- monoclinic Tl$_{8}$HfTi$_{7}$W$_{8}$O$_{40}$F$_{8}$ (Cm, No. 8): r²SCANh theoretical band gap with spin-orbit coupling 4.10 eV, density 6.69 g/cm³, energy above competing phases 30 meV/atom
- tetragonal Zn$_{16}$ZrSi$_{7}$O$_{32}$ (I$\bar{4}$, No. 82): r²SCANh theoretical band gap with spin-orbit coupling 4.31 eV, density 4.76 g/cm³, energy above competing phases 46 meV/atom
- Ag16Cu8P8TeS31 (P1): r²SCANh theoretical band gap with spin-orbit coupling 2.04 eV, density 4.64 g/cm³, energy above competing phases 15 meV/atom
- triclinic Bi$_{8}$Al$_{16}$TeSe$_{31}$ (P1, No. 1): HSEsol theoretical band gap with spin-orbit coupling 1.99 eV, density 5.16 g/cm³, energy above competing phases 5 meV/atom
- Ag8MgZn15Ga8S32 (I-4): r²SCANh theoretical band gap with spin-orbit coupling 2.74 eV, density 4.35 g/cm³, energy above competing phases 10 meV/atom
- orthorhombic TiSn$_{7}$O$_{16}$ (Immm, No. 71): HSE06 hybrid DFT theoretical band gap with spin-orbit coupling 3.48 eV, density 6.65 g/cm³, energy above competing phases 17 meV/atom
- triclinic ordered GeTe$_{0.875}$S$_{0.125}$ (P$\bar{1}$, No. 2): HSE06 hybrid DFT theoretical band gap with spin-orbit coupling 0.74 eV
- triclinic Gd$_{3}$LuMo$_{6}$O$_{24}$ (P1, No. 1): HSE06 hybrid DFT theoretical band gap with spin-orbit coupling 4.70 eV
- monoclinic Pb$_{15}$SnO$_{16}$ (Cm, No. 8): HSE06+D3 theoretical band gap with spin-orbit coupling 2.38 eV, density 9.84 g/cm³, energy above competing phases 37 meV/atom
- Cu8Zn16GaAl7S32 (I-42m): B3LYP theoretical band gap with spin-orbit coupling 3.04 eV, density 3.66 g/cm³, energy above competing phases 1 meV/atom
- Ca8In16O31S (R3m): r²SCANh theoretical band gap with spin-orbit coupling 3.08 eV, density 5.56 g/cm³, energy above competing phases 29 meV/atom
- monoclinic Al$_{31}$Ge$_{16}$AsTe$_{16}$ (P2, No. 3): r2SCAN meta-GGA theoretical band gap with spin-orbit coupling 0.69 eV
- triclinic LuBi$_{17}$In$_{6}$O$_{36}$ (P1, No. 1): r²SCANh theoretical band gap with spin-orbit coupling 3.05 eV, density 8.48 g/cm³, energy above competing phases 70 meV/atom
- ZrZn16Ge15As8P24 (P1): r²SCANh theoretical band gap with spin-orbit coupling 1.54 eV, density 4.48 g/cm³, energy above competing phases 33 meV/atom
- Ca7HgNb16O32 (Cm): r²SCANh theoretical band gap with spin-orbit coupling 0.53 eV, density 5.86 g/cm³, energy above competing phases 55 meV/atom
- triclinic Ag$_{8}$InGa$_{7}$Te$_{8}$S$_{8}$ (P1, No. 1): HSEsol theoretical band gap with spin-orbit coupling 1.42 eV, density 5.62 g/cm³, energy above competing phases 35 meV/atom